HSE06 hybrid DFT run on PdTeS in #4 finished: calculated least direct gap = 1.37 eV
HSE06 hybrid DFT run on potassium orthotungstate in #164 finished: calculated least direct gap = 6.20 eV